First-principles data

[r2SCAN+rVV10] Hf0.5Zr0.5O2:Ce (Pca2₁, Ce on 12.5% of cation sites), (001) film at 0% biaxial strain, one quasi-random Hf14Zr14Ce4O64 cell, uniform polarization reversal with the polar and spacer layers swapping roles: mean travel of the anions relative to the cations = 0.533 Å, effective charge of an anion over its travel = -1.94 e